{"compound": "KFeMo2O8", "space_group": "No. 164", "system": "(10-10) face, t_film = 4.9 Å", "method": "PBEsol+DMFT", "largest persistent d-electron local moment in the paramagnet [Bohr magnetons]": 3.322, "instantaneous d-shell moment (maximum over sites) [Bohr magnetons]": 3.515}